compound  symmetry  system  method  mean nearest-neighbour (NN) spacing [Å]  minimum first-shell coordination distance d_min of Pb [Å]  largest Pb–ligand distance in the first coordination shell [Å]
PdPb2  I4/mcm  uniaxial strain ∥ [001]: +3%, transverse dimensions constant  DFT-r2SCAN  3.005  3.005  3.807